{"compound": "gaseous Cu(MeCp)2⁻", "system": "singlet, anion of: bis(methylcyclopentadienyl)copper", "method": "ωB97X-D3(BJ)", "Hirshfeld charge on Cu [e]": 0.40, "least positive Hirshfeld charge on one methylcyclopentadienyl ligand [e]": -0.71, "most positive Hirshfeld charge on one methylcyclopentadienyl ligand [e]": -0.70}